First-principles data

* c-In₂O₃, substitutional La impurity at the In site, Wyckoff position 24d, coordinated by 6 O at an average distance of 2.19 Å: r2SCAN (remark: this charge state isn't settled) Bader charge of the La atom in charge state +2 2.10 e